Computed values

Task: estimate the RPBE on rescaled r2SCAN geometries result for the P–vacancy complex in copper (Fm3̄m, cubic) (remark: not checked against measurements).
Answer: log₁₀ cv for 50% P trapping at 100 °C (cv in vacancies per host atom) -38.0, log₁₀ cv for 50% P trapping at 400 °C (cv in vacancies per host atom) -21.0 and log₁₀ cv for 50% P trapping at 800 °C (cv in vacancies per host atom) -13.0